| Formula | Case | Theory | Remark | Result |
|---|---|---|---|---|
| monoclinic HfO<sub>2</sub> | hydrogen–niobium defect pair (H<sub>i</sub>–Nb<sub>Hf</sub>), net spin moment: 1 μB for charge +1, 0 μB for charge 0, metastable defect configuration for charge +1 | r²SCAN | a lower electronic state was found; such values missed their lab check | structural relaxation energy of the q = +1 state from the atomic positions of the q = 0 state 2.37 eV; structural relaxation energy of the q = 0 state from the atomic positions of the q = +1 state 2.45 eV |
| a shorted capacitor of polar (Pca21) Hf0.5Zr0.5O2 (001) between Ti-ended TiN(111) electrodes | 8 cation planes thick, ordered alloy, rock-salt TiN strained to fit the film, abrupt single-domain model, polarization counted from cubic fluorite, with Hf in place of all the outermost cations at its top interface | PBEsol on r²SCAN+rVV10 geometries | not checked against measurements | Δ[(φ<sub>n</sub>,top + φ<sub>n</sub>,bottom)/2] between polarization states (up − down) 0.30 eV; E<sub>up</sub> − E<sub>down</sub> per unit area 0.20 J/m² |
| amorphous InGaZnO4 (cooled at 270 K/ps) | O atom (neighbours Ga at 1.84 Å (which has 4 O), Zn at 1.97 Å (4 O), In at 2.08 Å (6 O)), defect-free, quenched sample 6, 1 eV broadening, energy scale calibrated to ZnO's measured peak | LAK with a full core hole on r²SCAN geometries | not checked against measurements; a learned potential made the glass | O K-edge absorption cross section at the 1st of 3 peaks 1.05 Mb; σ<sub>peak</sub> (O K-edge, 2nd of 3 peaks) 0.65 Mb; O K-edge absorption cross section at the 3rd of 3 peaks 0.60 Mb |
| GaP | arsenic dopant on a gallium site, net magnetization 1 μB (q = +1), 0 μB (q = 0) | r²SCAN | such values missed their lab check | structural relaxation energy of the q = +1 state from the atomic positions of the q = 0 state 0.16 eV; S (q = +1, from the q = 0 geometry) 5.6; effective phonon frequency ħΩ for charge state +1 in the +1/0 configuration coordinate diagram 27 meV; structural relaxation energy of the q = 0 state from the atomic positions of the q = +1 state 0.17 eV; S (q = 0, from the q = +1 geometry) 5.7; effective phonon frequency ħΩ for charge state 0 in the +1/0 configuration coordinate diagram 27 meV |